Simulation summary

According to HSE06 hybrid DFT, interstitial O near the SiO2/GaN(1-100) interface (5.4 Å into the GaN from interface 1, bonded to 4 Ga at charge +2, bonded to 1 Ga + 1 N at charge 0) (remark: one site in one model; includes a wider rearrangement of the stack; the defect moves or rebonds away from this site; this method missed its lab check) has an E(+2/+1) − EV, with EV of GaN of 1.21 eV, a thermodynamic transition level (+2/+1), energy below the conduction band edge of GaN of 2.00 eV, an Et − Ev (+2/+1), a-SiO2 of 2.10 eV, a (+2/+1) charge transition level below the CBM of amorphous SiO2 of 5.37 eV, an E(+1/0) − EV, with EV of GaN of 1.41 eV and a thermodynamic transition level (+1/0), energy below the conduction band edge of GaN of 1.80 eV.
At the r2SCAN meta-GGA level, nitrogen vacancy near the Al2SiO5/GaN(0001) interface (1.5 Å into the GaN from interface 1, the Ga face, (0001), of GaN against Al2SiO5) (remark: one site in one model; the defect moves or rebonds away from this site; includes a wider rearrangement of the stack; the same calculation in HSE06 missed its lab check) shows an E(+3/+1) − EV, with EV of GaN of 1.80 eV.
According to HSE06 hybrid DFT, F on N's site near the interface of Si3N4 on the polar faces of GaN (6.1 Å into the GaN from interface 1, the Ga face, (0001), of GaN against Si3N4) (remark: one site in one model; a metastable level; this method missed its lab check) has an E(+2/+1) − EV, with EV of GaN of 2.88 eV and an E(+1/0) − EV, with EV of GaN of 2.32 eV.
At the HSE06 hybrid DFT level, C on Ga's site with added H near the interface of Al2O3 on GaN(0001) (1.3 Å into the GaN from interface 1, the Ga face, (0001), of GaN against Al2O3) (remark: one site in one model; one charge is only metastable; this method missed its lab check) shows an E(0/-1) − EV, with EV of GaN of 3.87 eV.
According to HISS, interstitial H near the pseudomorphic Al0.5Ga0.5N/GaN(0001) interface (6.3 Å into the Al0.5Ga0.5N from interface 1, the Ga face, (0001), of GaN against Al0.5Ga0.5N, bonded to 1 Ga + 1 N at charge +1, bonded to 2 Al + 1 Ga at charge -1) (remark: one site in one model; its depth differs with its charge; the same calculation in HSE06 missed its lab check) has an E(+1/-1) − EV, with EV of GaN of 3.28 eV.
At the HISS level, an N vacancy with added H near the interface of pseudomorphic Al0.25Ga0.75N on GaN(0001) (1.0 Å into the Al0.25Ga0.75N from interface 1, the Ga face, (0001), of GaN against Al0.25Ga0.75N) (remark: one site in one model; a metastable level in HSE06; the passivant doesn't stay bonded at the defect; the same calculation in HSE06 missed its lab check) shows an E(+2/+1) − EV, with EV of GaN of 3.05 eV.
According to HSE06 hybrid DFT, an O vacancy near the interface of HfO2 on GaN(0001) (1.9 Å into the amorphous HfO2 from interface 2, the N face, (000-1), of GaN against HfO2, at a site bonded to 2 Hf) (remark: one site in one model; one charge is only metastable; this method missed its lab check) has an E(+1/0) − EV, with EV of GaN of 3.37 eV, a thermodynamic transition level (+1/0), energy below the conduction band edge of GaN of -0.16 eV, an Et − Ev (+1/0), a-HfO2 of 4.15 eV, a (+1/0) charge transition level below the CBM of amorphous HfO2 of 1.40 eV, an E(0/-1) − EV, with EV of GaN of 3.46 eV and a thermodynamic transition level (0/-1), energy below the conduction band edge of GaN of -0.25 eV.